Task: estimate the DFT (PBEsol) result for BaAu$_2$AlGa (Pmm2) (1 + 1 superlattice).
Answer: refractive index at 193 nm 1.019